the aqueous equilibrium [Sc(C3H2O4)(H2O)4]⁺ + H2O ⇌ [Sc(C3H2O4)(OH)(H2O)4] + H⁺ (ligand, in any protonation state: malonate) was studied in ωB97M-V/SMD//B3LYP-D4 with 12 explicit outer waters (remark: this method missed its lab check; the method's mean absolute error on like measurements is 1.6 log units), where its −log₁₀ Ka (T = 25 °C) equals 6.6 and its ΔG°_rxn(25 °C) equals 37.8 kJ/mol.
Within HSE06 ΔSCF on r2SCAN+rVV10 geometries, an N atom (in C6H18AlN3; bonded to 2 C and Al, and to Si of the surface) of reacted Al(NMe2)3 (inserted into a surface Ge-Si bond) on (100)-oriented Si0.5Ge0.5 in the 2×1 dimer reconstruction with one chemisorbed H at every dimer atom (coverage 0.82 per nm²) (remark: its lab check passed, but had no case like this; one random arrangement of the alloy; other products may be lower) is found to have a N 1s binding energy (referenced to the vacuum level of the adsorbate-free surface, calibrated to one measured line) of 404.47 eV.
Within r2SCAN-D4//ωB97X-D3(BJ), the protonolysis reaction SiBr3NH2(g) + NH3(g) → SiBr2(NH2)2(g) + HBr(g) is found to have a heat of reaction ΔH at 298 K of 7.9 kJ/mol.
Within PBEsol on HSE06 geometries, an O vacancy next to substitutional Ca on the Ga site (V(O)–Ca(Ga)) in β-Ga2O3 (charge +3, spin 1, on the Ga site with 4 O at a mean 1.84 Å and the O site with 3 Ga at a mean 1.91 Å, about C1 symmetry, nucleus: Ga with 6 O at 1.92 to 2.07 Å, 2.07 Å from the atom with the most spin, mean of 2 alike) (remark: the isotropic part lacks core polarization) is found to have an isotropic hyperfine parameter a(⁶⁹Ga) of -24.7 MHz and a dipolar hyperfine coupling T(⁶⁹Ga) (A∥ = A_iso + 2T) of -0.28 MHz.